{"compound": "SrNi(SO4)2", "space_group": "R-3", "method": "r2SCAN+U", "average QTAIM charge of Sr [e]": 1.73, "average QTAIM charge of Ni [e]": 1.48, "average QTAIM charge of S [e]": 4.07, "average QTAIM charge of O [e]": -1.42}
{"compound": "ScMnP", "space_group": "Pnma", "method": "DFT-r2SCAN", "average QTAIM charge of Sc [e]": 1.51, "average QTAIM charge of Mn [e]": 0.29, "average QTAIM charge of P [e]": -1.80}
{"compound": "Mg2Rh5AuB2", "space_group": "P4/mbm", "method": "DFT-r2SCAN", "average QTAIM charge of Mg [e]": 1.63, "average QTAIM charge of Rh [e]": -0.58, "average QTAIM charge of Au [e]": -0.45, "average QTAIM charge of B [e]": 0.05}
{"compound": "Ti2Rh4Zn3", "space_group": "P-3m1", "method": "DFT-r2SCAN", "average QTAIM charge of Ti [e]": 1.51, "average QTAIM charge of Rh [e]": -0.90, "average QTAIM charge of Zn [e]": 0.20}
{"compound": "Mg3ZrFe8", "space_group": "R3m", "method": "DFT-r2SCAN", "average QTAIM charge of Mg [e]": 1.55, "average QTAIM charge of Zr [e]": 1.29, "average QTAIM charge of Fe [e]": -0.74}
{"compound": "ordered Zr0.5Ti0.5PdSn", "space_group": "Pm", "method": "DFT-r2SCAN", "average QTAIM charge of Zr [e]": 1.66, "average QTAIM charge of Ti [e]": 1.47, "average QTAIM charge of Pd [e]": -1.45, "average QTAIM charge of Sn [e]": -0.11}
{"compound": "KSn5Br11", "space_group": "C2/m", "method": "r2SCAN+rVV10", "average QTAIM charge of K [e]": 0.89, "average QTAIM charge of Sn [e]": 1.18, "average QTAIM charge of Br [e]": -0.62}
{"compound": "Na4FeO3", "space_group": "Cc", "method": "r2SCAN+U", "average QTAIM charge of Na [e]": 0.84, "average QTAIM charge of Fe [e]": 1.09, "average QTAIM charge of O [e]": -1.48}
{"compound": "Zr3Zn2In", "space_group": "P4/mmm", "method": "DFT-r2SCAN", "average QTAIM charge of Zr [e]": 0.99, "average QTAIM charge of Zn [e]": -1.06, "average QTAIM charge of In [e]": -0.86}
{"compound": "FeCo2", "space_group": "I4/mmm", "method": "DFT-r2SCAN", "average QTAIM charge of Fe [e]": 0.19, "average QTAIM charge of Co [e]": -0.10}
{"compound": "Sr3In4Ga2", "space_group": "C2/m", "method": "DFT-r2SCAN", "average QTAIM charge of Sr [e]": 1.34, "average QTAIM charge of In [e]": -0.69, "average QTAIM charge of Ga [e]": -0.63}
{"compound": "Na2Sn3F8", "space_group": "P1", "method": "DFT-r2SCAN", "average QTAIM charge of Na [e]": 0.91, "average QTAIM charge of Sn [e]": 1.56, "average QTAIM charge of F [e]": -0.81}